Simulation summary

At the PET-MAD-S 1.6 (machine-learned potential) level, Ga$_2$Zn$_2$Ca$_2$Ba (space group R$\bar{3}$m) shows an elastic constant C44 of 19.49 GPa, a Poisson's ratio (Hill average) of 0.244, a longitudinal speed of sound in a polycrystal of 3.785 km/s, a transverse speed of sound in a polycrystal of 2.202 km/s and an elastic Debye temperature of 243.0 K. At the r2SCAN+SOC level, Sc$_\text{Ti}$ in GaTi$_2$C MAX phase (space group P6$_3$/mmc) (sublattice concentration 1/16) shows a substitution energy of 0.55 eV. At the HSE06 hybrid DFT level, the CoCaF$_4$ (101) surface (space group I4$_1$/a) (9.4 Å thick film) shows an electron affinity of 1.11 eV. At the r2SCAN meta-GGA level, Zn substituting for Mn in Mn2FeCo (space group I4/mmm) (1 in 16) shows a density of states within about 0.4 eV of the Fermi level of 1.255 states/eV per atom, a spin polarisation near the Fermi level of 2.27 %, a net spin moment of the cell of 72.33 μB and a largest spin moment on one atom of 2.879 μB. At the HSE06 hybrid DFT level, the Zn$_5$PdPt$_4$ (110) surface (space group P4/mmm) (8.0 Å thick film) shows a calculated band gap of 0.00 eV. According to HSE06 hybrid DFT, the Al$_3$Cu$_3$Ag (11$\bar{2}$0) surface (space group R3m) (5.5 Å thick film) (remark: doubtful: the cells may differ in a second way, such as a distortion that only some of them made, so their differences needn't come from the stated change) has a density of states within about 0.2 eV of the Fermi level of 0.275 states/eV per atom. At the TASK level, ThIrSi3 (space group I4mm) shows a density of states within about 0.4 eV of the Fermi level of 0.322 states/eV per atom. At the DFT-LDA level, HfSc$_3$ (space group Pmmn) shows a density of states within about 0.4 eV of the Fermi level of 1.545 states/eV per atom.